DFT results

Formula, Symmetry, System, Method, Result
Hf₂TiSi₆, "C222, #21", at the lattice parameters of TiTa₂Si₆, DFT (LDA), density of states N(E) averaged over approximately E_F ± 0.2 eV 0.371 states/eV per atom
HfNi5, F-43m, at 10 GPa, DFT-PBEsol, density of states N(E) averaged over approximately E_F ± 0.2 eV 1.105 states/eV per atom; maximum local spin moment 0.000 μB